First-principles data

rev-vdW-DF2 predicts that RuF5 on Al-terminated RuAl(100) with 4.7 preadsorbed C2H5 per nm² (surface cell area 1.07 nm²) (remark: the layer rearranges into a higher form than its reference, and a lower one may exist; it may split as it lands) has a shortest bond from adsorbate Ru to surface Al of 2.72 Å, a shortest bond from adsorbate Ru to surface Ru of 3.05 Å, a shortest bond from adsorbate F to surface Al of 1.77 Å and a longest Ru-F bond length within the adsorbate of 2.09 Å.